Simulation summary

Zn2Ge2AsP3 (C2), O on P's site, site 2b at 0 0.76 0.5
functional: r2SCAN with HSE06 band edges
zero-phonon line for hole capture in charge state 0: 0.96 eV
reorganization energy for hole capture by the q = 0 defect: 0.25 eV
mean phonon energy ħω for hole capture at q = 0: 20 meV
Huang–Rhys factor S (lower bound, hole capture, q = 0): 12.4
classical barrier for nonradiative hole capture in charge state 0: 0.50 eV
vertical emission energy for radiative hole capture by the 0 state: 0.71 eV

Sr3Ge2B6O16 (P-1, #2), B-on-Ge antisite
functional: r2SCAN with HSE06 band edges
remark: further charges may be stable
zero-phonon line energy E_ZPL for capture of an electron by the defect with charge 0: 4.60 eV
relaxation energy for electron capture in charge state 0: 1.58 eV
average phonon energy ⟨ħω⟩ for electron trapping at a defect of charge 0: 100 meV
lower bound on the HR factor for electron capture at charge 0: 15.9
classical energy barrier to non-radiative electron capture by the defect in charge state 0: 1.44 eV
PL peak position for radiative electron capture by the 0 charge state: 3.02 eV